DFT results

CsKHgGe (Ama2)
functional: r2SCAN+rVV10
net magnetization: 0.00 μ_B/atom

Sr3Ti2SiB6O18 (P-1, No. 2)
functional: r2SCAN meta-GGA
net magnetization: 0.00 μ_B/atom

BeAg2SiS4 (I-42m, No. 121)
functional: HSE06 hybrid DFT
net magnetization: 0.00 μ_B/atom

TcFe2MnO6 (R3, No. 146)
functional: r2SCAN+U
net magnetization: 0.20 μ_B/atom